DFT results

La2YPt4Ga3 in P-4m2 was studied in r²SCAN, where its shortest Pt–Ga distance equals 2.51 angstrom, its shortest Y–Pt distance equals 2.79 angstrom and its shortest La–Ga distance equals 3.29 angstrom.

OsSi in Pm-3m was studied in HSE, where its calculated bandgap equals 0.00 eV. In experiments on OsSi (cubic, P213), the band gap is 0.34 eV.

triclinic CuSeF₆ in No. 2 was studied in HSE, where its calculated bandgap equals 2.87 eV.

Within r²SCAN, Sr2MnGaS5 in P1 is found to have an electron density-of-states effective mass of 3.0 m_0, an effective density of states in the conduction band at 300 K of 1.3e+20 per cm³, an E(next same-spin CB) − E(lowest CB) of 0.00 eV, a valence-band hole effective mass of 14 m_0, a density-of-states mass md* for holes of 7.8 m_0 and a 300 K effective density of valence-band states NV of 5.4e+20 per cm³.

Within r2SCAN+U, monoclinic BaCoO₃ (barium cobalt oxide) in No. 5 is found to have a me* at 8° from a of 2.8 m_0, an electron effective mass along the b axis of 3.4 m_0 and an electron effective mass along a direction 8° from the reciprocal axis c* of 13 m_0.

Within r2SCAN+rVV10, orthorhombic Ba₂CaRh intermetallic in No. 71 (remark: metallic, and in good metals electrons carry most of the heat) is found to have a Pugh's ductility index (B/G) of 1.52, a longitudinal acoustic velocity of 2.59 km/s, a speed of sound (transverse waves) of 1.53 km/s, an average sound velocity of 1.70 km/s, a characteristic Debye temperature Θ of 146 K and a minimal lattice thermal conductivity (k_min) of 0.26 W m-1 K-1.

Within r²SCAN, hexagonal LuNi₅ intermetallic in No. 191 is found to have a ΔHf of -0.30 eV/atom.

Within r²SCAN, hexagonal LaZrPd₄Al₂ intermetallic in No. 187 is found to have a real dielectric function ε1(633 nm) of 1.8 and an absorptive part ε2 of the complex permittivity for 633 nm light of 11.